Calculated properties

| Formula | Space group | Method | Formation energy [eV/atom] |
|---|---|---|---|
| Cu1 Mn1 Na1 O4 | Imma | r2SCAN+U | -1.47 |
| Ba1 Sn1 Te4 Tl4 | P2/m | r2SCAN+rVV10 | -0.65 |